First-principles data

compound; symmetry; method; result
SrPbF4; P4/mmm, No. 123; r²SCAN; "hole effective mass in the ab plane 5.2 m_e; effective hole mass along the crystallographic c axis 2.1 m_e"
AlSe; P-6m2, No. 187; r2SCAN+rVV10; "hole effective mass in the ab plane 3.2 m_e; effective hole mass along the crystallographic c axis 0.21 m_e"
C10H3Cl6NO; P21; r2SCAN+rVV10; "effective hole mass parallel to b 3.2 m_e; mh* (∥ a) 3.6 m_e"
CaMg2MnS4; I4/mmm, No. 139; r²SCAN; "hole effective mass in the ab plane 3.5 m_e; effective hole mass along the crystallographic c axis 0.62 m_e"
C2H6KNO4S2; P21/c, No. 14; r2SCAN+rVV10; mh* (∥ a) 7.0 m_e
CuV3(PO4)4; Pm, No. 6; r2SCAN+U; "effective hole mass parallel to b 3.9 m_e; mh* (∥ a) 4.2 m_e"
Ca3Ac2PuN6; C2/m, No. 12; r²SCAN; "hole effective mass at 3 degrees from the crystallographic a direction 2.2 m_e; effective hole mass parallel to b 6.2 m_e; hole effective mass at 3° from the normal to the ab plane 14 m_e"
KBa2IO6; R-3, No. 148; r²SCAN; "hole effective mass in the ab plane 4.3 m_e; effective hole mass along the crystallographic c axis 4.0 m_e"
AgHI; C2/m; r2SCAN+rVV10; "effective hole mass parallel to b 1.6 m_e; mh* (∥ a) 1.6 m_e"
Cs6CaF8; R-3; r²SCAN; hole effective mass in the ab plane 18 m_e
Li4P2O8·4H2O; P21/c, No. 14; r²SCAN; effective hole mass parallel to b 10 m_e
C20H13BrO2S; P-1, No. 2; r2SCAN+rVV10; "hole band mass in a direction inclined at 10° to [001] 2.3 m_e; hole mass 8° off [110] 10 m_e; hole mass 15° off [1−10] 24 m_e"
Ba2Zr6PCl17; I4/m, No. 87; r2SCAN+rVV10; hole effective mass in the ab plane 8.0 m_e
LiBeGaCl4; P21/m; r2SCAN+rVV10; "hole effective mass at 12° from the normal to the ab plane 0.57 m_e; hole effective mass at 12 degrees from the crystallographic a direction 1.6 m_e; effective hole mass parallel to b 1.8 m_e"
Ag2CdSiTe2Se2; C2; r2SCAN+rVV10; "effective hole mass parallel to b 0.62 m_e; hole band mass in a direction inclined at 3° to [001] 0.72 m_e; mh at 3° to the (100) plane normal 2.2 m_e"
Rb2PtO2; I4/mmm, No. 139; r²SCAN; "hole effective mass in the ab plane 10 m_e; effective hole mass along the crystallographic c axis 10 m_e"
LiMg2AlS4; Pmn21, No. 31; r²SCAN; "effective hole mass along the crystallographic c axis 1.3 m_e; effective hole mass parallel to b 2.8 m_e; mh* (∥ a) 3.5 m_e"
C14H9Cu2N5S2; P-1, No. 2; r2SCAN+rVV10; "hole mass 4° off [101] 1.8 m_e; [10−1] hole mass 2.1 m_e"
Ca3Cd4ZnO8; C2/m; r²SCAN; "effective hole mass along the crystallographic c axis 0.65 m_e; effective hole mass parallel to b 0.92 m_e; effective hole mass mh along the reciprocal axis a* 12 m_e"
ordered VBr0.5Cl1.5; C2/m, No. 12; r2SCAN+U+rVV10; "effective hole mass parallel to b 3.1 m_e; effective hole mass along the crystallographic c axis 6.2 m_e"
LaGdO2Cl2; P4mm, No. 99; r²SCAN; "hole effective mass in the ab plane 1.9 m_e; effective hole mass along the crystallographic c axis 4.4 m_e"
YCuOS; P4/nmm, No. 129; r²SCAN; "hole effective mass in the ab plane 0.94 m_e; effective hole mass along the crystallographic c axis 4.0 m_e"
AlAsSe4; C2/c, No. 15; r2SCAN+rVV10; "effective hole mass parallel to b 2.2 m_e; hole effective mass at 18 degrees from the crystallographic a direction 2.3 m_e; hole effective mass at 18° from the normal to the ab plane 3.4 m_e"
Mg4Mn5Te3O18; C2/c; r2SCAN+U; effective hole mass parallel to b 15 m_e
C9H7ClF3NO4S; P-1, No. 2; r2SCAN+rVV10; "mh* (∥ a) 3.5 m_e; hole mass mh at 8° off the b-axis 47 m_e"
Zr2ON2; P1, No. 1; r²SCAN; "hole mass 18° off [1−1−1] 1.1 m_e; hole effective mass at 19° from the normal to the ab plane 1.4 m_e; hole mass 2° off [110] 6.2 m_e"
AuAsAt; P-1, No. 2; r2SCAN+rVV10; "hole mass 28° off [110] 0.27 m_e; hole mass 11° off [1−10] 0.48 m_e; hole band mass in a direction inclined at 15° to [001] 1.9 m_e"
LiTlAg2Br6; R3, No. 146; r2SCAN+rVV10; "hole effective mass in the ab plane 2.4 m_e; effective hole mass along the crystallographic c axis 2.3 m_e"
K3GaBi2; Ibam, No. 72; r2SCAN+rVV10; "effective hole mass parallel to b 0.91 m_e; effective hole mass along the crystallographic c axis 1.9 m_e; mh* (∥ a) 2.9 m_e"
Mg30NiCrO32; P4/mmm, No. 123; r2SCAN+U; effective hole mass along the crystallographic c axis 13 m_e
Rb2HgNpCl6; R-3, No. 148; r2SCAN+rVV10; "hole effective mass in the ab plane 1.5 m_e; effective hole mass along the crystallographic c axis 3.9 m_e"
RbAl(SeO4)2; P-3, No. 147; r²SCAN; "hole effective mass in the ab plane 4.5 m_e; effective hole mass along the crystallographic c axis 3.2 m_e"